Calculated properties

Formula	Symmetry	Theory	Remark	Enthalpy of formation [eV atom⁻¹]
Mo5Ti3	Cmmm	DFT-PBEsol	-	-0.1
Au5W	P-62m	DFT-r2SCAN	-	0.3
VSiC2	P3m1	AM05	doubtful: it includes the strain energy of another functional's geometry	0.1
Pt3Se10SnZr	P3m1	r²SCAN+rVV10+SOC	doubtful: it includes the strain energy of another functional's geometry	-0.7